Computed values

Q: What does HSE06 give for Nb₂ScK₃O₈ in P3̄m1?
A: The theoretical lowest direct bandgap is 5.69 eV and the theoretical Eg (with SOC) is 5.56 eV.

Task: estimate the HSE06 result for Ca2Fe2Si5O14(OH) in P-1.
Answer: theoretical lowest direct bandgap 1.56 eV

Q: What does HSE06 give for CsGdMnO3 in Cmcm?
A: The theoretical lowest direct bandgap is 3.29 eV.

Q: What does HSE06 give for ScNaRb₂I₆ in Fm3̄m?
A: The theoretical lowest direct bandgap is 3.35 eV, the theoretical Eg (with SOC) is 3.13 eV and the theoretical minimum direct band gap with spin-orbit coupling is 3.13 eV.

Task: estimate the HSE06 result for UK₃Rb₂S₆ in C2/m.
Answer: theoretical lowest direct bandgap 0.32 eV

Q: What does r2SCAN+rVV10 give for CeLi₂Br₆ in P3̄1c?
A: The theoretical lowest direct bandgap is 1.48 eV.

Q: What does r2SCAN+rVV10 give for NaAgAl2Te4 in I-4?
A: The theoretical lowest direct bandgap is 2.02 eV and the theoretical Eg (with SOC) is 1.86 eV.

Task: estimate the HSE06 result for Ni₂Tl₃F₇ in Cmmm.
Answer: theoretical lowest direct bandgap 4.06 eV and theoretical Eg (with SOC) 3.92 eV